Calculated properties

double perovskite Ba₂YSbO₆(111) slab (No. 225), outermost layer half a plane of Y, subsurface BaO₃ by DFT (r2SCAN) -> Y surface-atom displacement along the outward normal, referenced to the slab center -0.22 Å
Sc5In2Te2 (Cmce), (110) surface, ending in half a plane of Sc over Sc and In by DFT (r2SCAN) -> Sc surface-atom displacement along the outward normal, referenced to the slab center -0.19 Å
CaAl9ZrO15(BO3) (P63/m), (11-20) surface, ending in half a plane of Ca2Zr2B2 over O by DFT (r2SCAN) -> Ca surface-atom displacement along the outward normal, referenced to the slab center -0.11 Å, Zr surface-atom displacement along the outward normal, referenced to the slab center -0.37 Å, B surface-atom displacement along the outward normal, referenced to the slab center 0.02 Å
C₁₆H₆O₈Zn₂(110) slab (No. 15), outermost layer O, subsurface O and H by r2SCAN+rVV10 -> O surface-atom displacement along the outward normal, referenced to the slab center -0.57 Å
Ba₃Pd₂Sb₄(001) slab (No. 12), outermost layer Sb, subsurface Ba by r2SCAN+rVV10 -> Sb surface-atom displacement along the outward normal, referenced to the slab center -0.04 Å
MgHg₂CdTe₄(102) slab (No. 121), outermost layer MgHg₂CdTe₄, subsurface MgHg₂CdTe₄ by r2SCAN+rVV10 -> Te surface-atom displacement along the outward normal, referenced to the slab center 0.24 Å, Hg surface-atom displacement along the outward normal, referenced to the slab center -0.60 Å, Mg surface-atom displacement along the outward normal, referenced to the slab center -0.60 Å, Cd surface-atom displacement along the outward normal, referenced to the slab center -0.62 Å
NiPdSi2 (P21/m), (001) surface, ending in Si over Pd by DFT (r2SCAN) -> Si surface-atom displacement along the outward normal, referenced to the slab center -0.21 Å
CaAgAs(101̄0) slab (No. 189), outermost layer half a plane of CaAgAs, subsurface Ag by DFT (r2SCAN) -> Ca surface-atom displacement along the outward normal, referenced to the slab center -0.10 Å, Ag surface-atom displacement along the outward normal, referenced to the slab center -0.41 Å, As surface-atom displacement along the outward normal, referenced to the slab center 0.11 Å
Ba₄FeTaO₈(041) slab (No. 65), outermost layer BaO, subsurface half a plane of Fe and 2 O by r2SCAN+U -> Ba surface-atom displacement along the outward normal, referenced to the slab center -0.07 Å, O surface-atom displacement along the outward normal, referenced to the slab center -0.11 Å
FeB-type YNi (Pnma), (101) surface, ending in Y over Y and Ni by DFT (r2SCAN) -> Y surface-atom displacement along the outward normal, referenced to the slab center -0.23 Å
CsLa₂CuSe₄(001) slab (No. 63), outermost layer half a plane of CsCuSe, subsurface Se by r2SCAN+rVV10 -> Cu surface-atom displacement along the outward normal, referenced to the slab center -0.36 Å, Se surface-atom displacement along the outward normal, referenced to the slab center 0.09 Å, Cs surface-atom displacement along the outward normal, referenced to the slab center -0.11 Å
SrFeRuO6 (P312), (11-22) surface, ending in O over 2 O by r2SCAN+U -> O surface-atom displacement along the outward normal, referenced to the slab center -0.18 Å
Hf₆C₅(131) slab (No. 12), outermost layer Hf₆C₅, subsurface Hf₆C₅ by DFT (r2SCAN) -> Hf surface-atom displacement along the outward normal, referenced to the slab center -0.08 Å, C surface-atom displacement along the outward normal, referenced to the slab center 0.00 Å
B1 PbTe(100) slab, outermost layer PbTe, subsurface PbTe by r2SCAN+rVV10 -> Te surface-atom displacement along the outward normal, referenced to the slab center -0.01 Å, Pb surface-atom displacement along the outward normal, referenced to the slab center -0.20 Å
CsSmSiS4 (P212121), (001) surface, ending in Cs over S by r2SCAN+rVV10 -> Cs surface-atom displacement along the outward normal, referenced to the slab center -0.18 Å
NiAs-type LaI(101̄1) slab, outermost layer half a plane of La, subsurface I by r2SCAN+rVV10 -> La surface-atom displacement along the outward normal, referenced to the slab center -0.23 Å
Ca(NH₃)₂(BH₄)₂(001) slab (No. 60), outermost layer H, subsurface H and N by r2SCAN+rVV10 -> H surface-atom displacement along the outward normal, referenced to the slab center 0.13 Å
Sr₃AlHO₄(100) slab (No. 140), outermost layer Sr, subsurface 2 O by DFT (r2SCAN) -> Sr surface-atom displacement along the outward normal, referenced to the slab center 0.07 Å
maslovite (BiPtTe), (100) surface plane, outermost layer BiTe, subsurface 2 Pt by r2SCAN+rVV10 -> Te surface-atom displacement along the outward normal, referenced to the slab center -0.01 Å, Bi surface-atom displacement along the outward normal, referenced to the slab center 0.01 Å
TeO₃(001) slab (No. 12), outermost layer 3 O, subsurface 2 Te by r2SCAN+rVV10 -> O surface-atom displacement along the outward normal, referenced to the slab center 0.01 Å
Cu₂FeGeS₄(001) slab (No. 121), outermost layer half a plane of Cu, subsurface 2 S by DFT (r2SCAN) -> Cu surface-atom displacement along the outward normal, referenced to the slab center -1.05 Å
Sr₃ZnRhO₆(112̄0) slab (No. 167), outermost layer 2 Sr, subsurface 2 O by DFT (r2SCAN) -> Sr surface-atom displacement along the outward normal, referenced to the slab center -0.21 Å
Nb₂O₂F₃(110) slab (No. 15), outermost layer F, subsurface F, Nb and O by DFT (r2SCAN) -> F surface-atom displacement along the outward normal, referenced to the slab center 0.23 Å
SrZnCr2O8 (R-3), (10-14) surface, ending in O over O, O, O and SrZnCr2 by DFT (r2SCAN) -> O surface-atom displacement along the outward normal, referenced to the slab center -0.07 Å
cubic perovskite RbNiF₃(210) slab, outermost layer half a plane of RbF, subsurface NiF₂ by r2SCAN+U -> Rb surface-atom displacement along the outward normal, referenced to the slab center -0.04 Å, F surface-atom displacement along the outward normal, referenced to the slab center 0.03 Å
Sn₄Te₅(101̄0) slab (No. 164), outermost layer Te (out of SnTe₂), subsurface SnTe (out of SnTe₂) and Sn₂Te by r2SCAN+rVV10 -> Te surface-atom displacement along the outward normal, referenced to the slab center -0.13 Å
ZnAl₂S₄(110) slab (No. 82), outermost layer half a plane of AlS₂, subsurface ZnAlS₂ by DFT (r2SCAN) -> Al surface-atom displacement along the outward normal, referenced to the slab center -0.34 Å
ZrSnF₆(010) slab (No. 13), outermost layer Sn, subsurface 2 F by r2SCAN+rVV10 -> Sn surface-atom displacement along the outward normal, referenced to the slab center -0.14 Å
CoNiAl₂(102) slab (No. 123), outermost layer CoNiAl₂, subsurface CoNiAl₂ by DFT (r2SCAN) -> Al surface-atom displacement along the outward normal, referenced to the slab center 0.05 Å, Co surface-atom displacement along the outward normal, referenced to the slab center -0.01 Å, Ni surface-atom displacement along the outward normal, referenced to the slab center -0.12 Å
SrLa2O4 (Fd-3m), (110) surface, ending in half a plane of La over O by DFT (r2SCAN) -> La surface-atom displacement along the outward normal, referenced to the slab center -0.02 Å
SnV2O6 (P-31m), (10-11) surface, ending in O over O and V by DFT (r2SCAN) -> O surface-atom displacement along the outward normal, referenced to the slab center -0.02 Å
MgTiCo₄(110) slab (No. 216), outermost layer half a plane of Co, subsurface MgTiCo₂ by DFT (r2SCAN) -> Co surface-atom displacement along the outward normal, referenced to the slab center -0.12 Å